Computed values

amorphous In-Ga-Zn oxide (In:Ga:Zn = 1:4:1), O atom (bonded to 1 In and 2 Ga at 1.84 to 2.08 Å) (the higher in coupling of 2 such), defect-free, quenched sample 6 by r2SCAN with semicore states (remark: such values missed their lab check; a learned potential made the glass) -> ¹⁷O quadrupolar coupling constant C_Q 6.55 MHz
non-crystalline In-Ga oxide of metal composition In:Ga = 2:1, O atom (bonded to 3 In; 3.24 Å from the defect) at an O vacancy holding two H (charge 0; as two H on metals; the missing O was bonded to 1 In and 2 Ga; nearest metals Ga at 2.0 Å, Ga at 2.1 Å, In at 2.4 Å, In at 2.9 Å and Ga at 3.6 Å) by r²SCAN (remark: such values missed their lab check; a learned potential made the glass) -> ¹⁷O quadrupolar coupling constant C_Q 3.98 MHz, asymmetry ηQ of the quadrupole coupling tensor 0.42
amorphous In-Ga oxide (In:Ga = 1:2), O atom (neighbours Ga at 1.81 Å (which has 4 O), Ga at 1.95 Å (5 O), In at 2.22 Å (6 O); 2.66 Å from the defect) at an O vacancy (charge 0; the missing O was bonded to 1 In and 3 Ga; nearest metals Ga at 1.6 Å, Ga at 1.7 Å, Ga at 2.3 Å, In at 2.7 Å and Ga at 3.2 Å) by r²SCAN (remark: such values missed their lab check; a learned potential made the glass; the sign means little, as η is near 1) -> ¹⁷O quadrupolar coupling constant C_Q -4.15 MHz, asymmetry ηQ of the quadrupole coupling tensor 0.88
non-crystalline In-Ga oxide of metal composition In:Ga = 1:5, O atom (bonded to 1 In and 2 Ga; 3.97 Å from the defect) at an O vacancy (charge +2; the missing O was bonded to 3 Ga; nearest metals Ga at 1.9 Å, Ga at 2.2 Å, Ga at 2.8 Å, Ga at 3.0 Å and Ga at 3.3 Å) by r²SCAN (remark: such values missed their lab check; a learned potential made the glass; includes a lasting rearrangement of the glass) -> ¹⁷O quadrupolar coupling constant C_Q 5.37 MHz, asymmetry ηQ of the quadrupole coupling tensor 0.29